First-principles data

| Formula | Symmetry | System | Method | Remark | Result |
|---|---|---|---|---|---|
| MoAl$_{12}$ | #204 | W$_\text{Mo}$ center, substituted fraction x = 1/4 | PBEsol+DMFT | - | largest paramagnetic-state d-shell local moment at long times 0.072 μB; maximum equal-time d-shell moment 1.690 μB |
| Cr2As | P4/nmm | (100) surface, 5.2 Å film | PBEsol+DMFT | - | largest paramagnetic-state d-shell local moment at long times 3.754 μB; maximum equal-time d-shell moment 3.943 μB |
| Cs$_{2}$SrMnBr$_{6}$ | #164 | (10$\bar{1}$0) face, 20.0 Å thick layer | PBEsol+DMFT | - | largest paramagnetic-state d-shell local moment at long times 4.877 μB; maximum equal-time d-shell moment 4.889 μB |
| delta-AuSn | - | Mo$_\text{Sn}$ center, substituted fraction x = 1/16 | PBEsol+DMFT | - | largest paramagnetic-state d-shell local moment at long times 3.440 μB; maximum equal-time d-shell moment 3.677 μB |
| Ba2RuAlO6 | Fm-3m | - | PBEsol+DMFT | not the ground state | largest paramagnetic-state d-shell local moment at long times 2.300 μB; maximum equal-time d-shell moment 2.625 μB |
| RbCrSe2 | P-3m1 | I substituting for Se, 1 in 18 | PBEsol+DMFT | - | largest paramagnetic-state d-shell local moment at long times 3.598 μB; maximum equal-time d-shell moment 3.756 μB |
| Mg6CrNiO8 | P4/mmm | neutral Mg vacancy (site 1 of 3), 32-atom cell | PBEsol+DMFT | - | largest paramagnetic-state d-shell local moment at long times 2.955 μB; maximum equal-time d-shell moment 3.078 μB |
| Ti$_{3}$VC$_{2}$N$_{2}$ | #123 | v$_\text{Ti}$ (q = 0) center (next to 4 C and 2 N), 32-atom supercell | PBEsol+DMFT | - | largest paramagnetic-state d-shell local moment at long times 0.220 μB; maximum equal-time d-shell moment 1.743 μB |
| Cs$_{2}$NiBr$_{5}$ | #107 | (100) face, 7.5 Å thick layer | PBEsol+DMFT | - | largest paramagnetic-state d-shell local moment at long times 1.088 μB; maximum equal-time d-shell moment 1.426 μB |
| Mn$_{2}$Zn$_{5}$ | #15 | (001) face, 10.2 Å thick layer | PBEsol+DMFT | not the ground state | largest paramagnetic-state d-shell local moment at long times 3.732 μB; maximum equal-time d-shell moment 3.797 μB |
| Fe5Al4Si | P4/mmm | - | PBEsol+DMFT | - | largest paramagnetic-state d-shell local moment at long times 0.572 μB; maximum equal-time d-shell moment 1.719 μB; quasiparticle mass renormalisation 1.612 |
| Ni$_{2}$AgSn$_{4}$ | #166 | (0001) face, 8.8 Å thick layer | PBEsol+DMFT | - | largest paramagnetic-state d-shell local moment at long times 0.074 μB; maximum equal-time d-shell moment 0.964 μB; quasiparticle mass renormalisation 1.152 |